First-principles data

| Formula | Space group | System | Theory | Remark | Relative energy E_rel (reference: P4/mmm ordering) [meV atom⁻¹] |
|---|---|---|---|---|---|
| La2SbSe | Fd-3m | - | optB88-vdW | doubtful: it includes the strain energy of another functional's geometry | -11.31 |
| Pb3CdS4 | Imma | - | vdW-DF-C09 | doubtful: it includes the strain energy of another functional's geometry | -12.61 |
| Ni9ZnSb2 | I4/mmm | I4/mmm ordered phase, 56% dissimilar pairs | r2SCAN+rVV10 | doubtful: it includes the strain energy of another functional's geometry | 0.043 |
| Mg6ZnAl | Cmmm | Cmmm order | vdW-DF2 | doubtful: it includes the strain energy of another functional's geometry | 1.235 |
| TaVAl6 | Cmmm | - | BEEF-vdW | doubtful: it includes the strain energy of another functional's geometry | 1.024 |
| FrCsPtH2 | P4/nmm | - | SCAN+rVV10 | - | -0.563 |
| Pb3CdSe4 | P4/mmm | P4mm-ordered | DFT (r2SCAN) | - | 0.001 |
| Ta2MnPd9 | I4/mmm | I4/mmm ordered phase, 56% dissimilar pairs | PET-OMat-S (machine-learned potential) | - | -12.86 |